Computed values

crystal & case & functional & remark & minimum segregation energy over all sites, relative to the most stable bulk Ru site (negative if bound) [eV] \\
\hline
Cl impurity at the hcp Ru (10$\bar{1}$1)[1$\bar{2}$10] symmetric tilt GB & solute coverage 1.52 atoms/nm² & PBEsol & the same calculation in r2SCAN missed its lab check & -0.71 \\